DFT results

| compound | symmetry | case | method | ionisation energy by DD-RSH-CAM [eV] | electron affinity by DD-RSH-CAM [eV] |
|---|---|---|---|---|---|
| Mg3SeS2 (010) | Cc, No. 9 | atoms: as cut | DD-RSH-CAM, as a correction to r2SCAN | 6.54 | 1.46 |
| ilmenite-type zinc metagermanate (0001) | R-3, No. 148 | - | DD-RSH-CAM, as a correction to r2SCAN | 8.41 | 2.57 |